{"formula": "2H-silver gallate", "xc": "r²SCAN", "remark": "doubtful: it includes the strain energy of another functional's geometry", "formation energy [eV per atom]": -1.45}
{"formula": "SiTaC2", "sg": "R-3m", "xc": "r²SCAN", "formation energy [eV per atom]": 0.09}
{"formula": "PtRhCu6", "sg": "P-6m2", "xc": "PBEsol", "formation energy [eV per atom]": -0.02}
{"formula": "RhRu3", "sg": "P-6m2", "xc": "MACE-MPA-0 (machine-learned potential)", "formation energy [eV per atom]": 0.01}
{"formula": "Ag3Rh", "sg": "Pm-3m", "xc": "SCAN", "formation energy [eV per atom]": 0.24}
{"formula": "VCd3", "sg": "I4/mmm", "xc": "PET-OMat-S (machine-learned potential)", "remark": "doubtful: it relaxed to a cell whose proportions differ from the given one's by over 8%", "formation energy [eV per atom]": 0.28}
{"formula": "RuIrSi2", "sg": "P4/mmm", "xc": "SCAN", "formation energy [eV per atom]": -0.52}
{"formula": "MoCu", "sg": "P4/nmm", "xc": "PBE", "formation energy [eV per atom]": 0.23}
{"formula": "AsAlNSb", "sg": "R3m", "xc": "PBEsol", "formation energy [eV per atom]": 0.37}
{"formula": "ordered Hf0.5Ti0.5GeSi", "sg": "F222", "xc": "PET-MAD-S 1.6 (machine-learned potential)", "formation energy [eV per atom]": -0.42}
{"formula": "AgAlSi", "sg": "P4/nmm", "xc": "PBE+D3(BJ)", "formation energy [eV per atom]": 0.15}
{"formula": "ordered Sc0.25Ga0.25Al0.5N", "sg": "R3m", "xc": "PBEsol", "formation energy [eV per atom]": -1.22}